Crystal; Symmetry; Case; Functional; Theoretical band gap E_g [eV]
ZnCu2SnO4; P4mm, #99; under 3 GPa pressure; LDA; 0.00